W2Fe3Sb [P63/mmc, #194] | DFT (LDA) | calculated bandgap energy 0.00 eV
CsHg2TlTe4 [I222, #23] | DFT (LDA) | calculated bandgap energy 0.92 eV
Pb2Mg2SeTe3 [P-4m2, #115] | hybrid DFT (HSE06) | calculated bandgap energy 1.06 eV
SbPS [P4/nmm, #129], keeping the SbPSe lattice | HSE12 | calculated bandgap energy 0.00 eV
TiMn2S6 [C2/m, #12] | r²SCAN-L | calculated bandgap energy 0.00 eV
Sr2Ni4Si3 [I-4m2, #119], keeping the Sr2Pt4Si3 lattice | PBEsol+DMFT | calculated bandgap energy 0.00 eV
La6O6SeS2 [P-31m, #162], keeping the Yb6O6SeS2 lattice | hybrid DFT (HSE06) | calculated bandgap energy 3.94 eV
Ta2Ir3Co3 [Pm], on the lattice of Mo2Ir3Co3 | PBEsol+DMFT | calculated bandgap energy 0.00 eV
W4S2Te3Se3 [Pm] | hybrid DFT (HSE06) | calculated bandgap energy 1.18 eV
C14H24Ge2 [C2/m, #12] | GW (G0W0@r²SCAN) | calculated bandgap energy 7.44 eV
Pb2TiO4 [I4/mmm], at 9 GPa | RS-DDH | calculated bandgap energy 2.14 eV
La2PdCu [P4/mmm] | hybrid DFT (HSE06) | calculated bandgap energy 0.00 eV
MoCl6 [P-31m, #162], at 2 GPa | r²SCAN+D3(BJ) | calculated bandgap energy 1.03 eV
Ag4Co3IrTe8 [R-3m, #166], (0001) in-plane biaxial strain of -1% | DFT-PBEsol | calculated bandgap energy 0.00 eV
MgAl3 [I4/mmm, #139], keeping the VAl3 lattice | DFT (r2SCAN) | calculated bandgap energy 0.00 eV
CdHg3Zn4Se8 [P3m1, #156], (10-10) in-plane biaxial strain of +1.6% | DFT (LDA) (remark: doubtful: the gap is so narrow that the bands may be crossed or inverted) | calculated bandgap energy 0.06 eV